First-principles data

The point defect Mo<sub>Al</sub> in wurtzite aluminum nitride [#186] (orientation-averaged, defect charge -1, spin moment 4 μ<sub>B</sub>, concentration 1·10²⁰ cm⁻³, neglecting scattering by free electrons and holes) was studied in r²SCAN + T-matrix and Boltzmann transport (remark: this method missed its lab check on dopants that give free carriers; the defect's scattering is probably a little low; leaves out scattering by the defect's spin or reorientation; rough, as an atom is too loosely held to be harmonic), where its lattice thermal conductivity at 300 K with a boundary scattering length of 20 nm equals 27.6 W m⁻¹ K⁻¹, its lattice thermal conductivity at 300 K with a boundary scattering length of 100 nm equals 54.2 W m⁻¹ K⁻¹ and its lattice thermal conductivity at 300 K with a boundary scattering length of 1000 nm equals 77.8 W m⁻¹ K⁻¹.
Within PW6B95-D3(BJ)//ωB97X-D3(BJ), the gas-phase abstraction reaction of Br atoms with Al(C<sub>2</sub>H<sub>5</sub>)<sub>3</sub> to give Al(C<sub>2</sub>H<sub>4</sub>)(C<sub>2</sub>H<sub>5</sub>)<sub>2</sub> and HBr (remark: the same calculation in ωB97M-V missed its lab check on activation energies; the saddle lies below the separated products) is found to have a ΔH‡ (298 K, doublet path, vs. separated reactants) of -26.0 kJ/mol.